Computed values

The reaction SiH2CH3* + H* → SiH2* + CH4(g) (elimination from an adsorbed fragment; the group's CH3 leaves with the other site's H) at the two atoms of one dimer (Ge-SiH2CH3 and Ge-H) on Ge(001)-(2×1):H surface, apart from the reacting sites (2.56 nm² cell) was studied in rev-vdW-DF2//r2SCAN+rVV10 (remark: not checked against measurements), where its activation energy from the start of the reaction path equals 2.30 eV.
The etch step (*O)2SiCl2 + HF(g) → (*O)SiCl2F + *OH (HF breaking the Si-O back bond; once the site has reacted with 1 HCl) on α-cristobalite SiO2(101) with 4.9 Cl per nm² (1.63 nm² cell) was studied in RPBE//r2SCAN+rVV10 (remark: r2SCAN+rVV10 missed its lab check on barriers), where its intrinsic activation barrier (referenced to the adsorbed reactants) equals 1.37 eV, its transition-state energy relative to the separated reactants equals 1.54 eV, its Ea,rev equals 0.89 eV and its overall forward barrier (maximum energy rise between any two states in reaction order) equals 1.54 eV.